Formula & System & Functional & Remark & Result \\
\hline
freestanding (010)-oriented monoclinic Hf0.5Zr0.5O2 (P21/c) thin film with a thickness of 3 cation layers & Hf/Zr/Hf/Zr plane sequence, bare faces & HSE06 on r2SCAN+rVV10 geometries & this method missed its lab check; it may have no barrier to the lower form; only metastable; the k-mesh can miss a band edge & E_vac − E_VBM(bulk) on the side with the higher vacuum level 8.59 eV; ionisation potential from the bulk valence band maximum at the lower-vacuum-level face 8.26 eV \\
a free-standing (-111) film of 5 cation layers cut from monoclinic (P21/c) HfO2 & with 2 × (O replaced by NH) on each face per 44 Å² cell & r2SCAN+rVV10 & not checked against measurements; sensitive to the arrangement of H; the k-mesh can miss a band edge & two-surface average ionization energy (IE) 5.61 eV; electron affinity referenced to the mean vacuum level of the two surfaces 1.47 eV; calculated band gap (counting any surface states) 4.14 eV \\
nonpolar o-phase (Pbcn) ZrO2 (101) film with 3 layers of metal ions and vacuum on both sides & pristine surface, indexed using lattice parameters 5.0, 5.6 and 5.2 Å & r2SCAN+rVV10 & not checked against measurements; the Pbcn crystal isn't quite a minimum; the film left that phase as it relaxed, and what it became depends on the search; the k-mesh can miss a band edge & IE (higher-E_vac face) 7.00 eV; ionization energy of the surface with the lower vacuum level 6.94 eV; EA (higher-vacuum-level surface) 2.67 eV; electron affinity relative to the lower of the film's two vacuum levels 2.61 eV; calculated band gap (counting any surface states) 4.33 eV \\